DFT results

r²SCAN gives the Zr_Al-Y_Al complex in α-alumina (R-3c, rhombohedral) (charge state +1) (remark: such values missed their lab check, which had only other elements) an initial-state Al 2p binding-energy shift from the perfect crystal (mean over 2 atoms 2.9 Å from the defect's centre) of 0.34 eV and an initial-state Al 2p binding-energy shift from the perfect crystal (mean over 3 atoms 3.0 Å from the defect's centre) of 0.44 eV. r²SCAN predicts that the S_N-Ga_Al complex in wurtzite aluminum nitride (P63mc, hexagonal) (charge state +1) (remark: such values missed their lab check, which had only other elements) has an initial-state Al 2p binding-energy shift from the perfect crystal (one atom 3.9 Å from the defect's centre) of 0.30 eV. r²SCAN gives the Si_Al-Si_Al complex in zinc blende aluminum arsenide (F-43m, cubic) (charge state 0) (remark: such values missed their lab check, which had only other elements; one k-point can split like atoms by about 0.3 eV) an initial-state Al 2p binding-energy shift from the perfect crystal (mean over 2 atoms 3.4 Å from the defect's centre) of 0.15 eV, an initial-state Al 2p binding-energy shift from the perfect crystal (one atom 3.7 Å from the defect's centre) of -0.10 eV, an initial-state Al 2p binding-energy shift from the perfect crystal (mean over 2 atoms 4.4 Å from the defect's centre) of -0.14 eV and an initial-state Al 2p binding-energy shift from the perfect crystal (one atom 4.9 Å from the defect's centre) of -0.13 eV.